[Zr(C7H5O3)(OH)3(H2O)2] in water, distorted octahedral, singlet, ligand bound by 1 carboxyl O, protonated at phenolic O; ligand, in any protonation state: salicylate
functional: ωB97M-V/SMD//B3LYP-D4 with no outer waters
WBI(Zr–O_carboxyl): 0.45
min. Zr–O(hydroxo) Wiberg bond order (WBO): 0.85
maximum Zr–OH Wiberg bond index: 0.89
Wiberg bond index for Zr–O(aqua): 0.28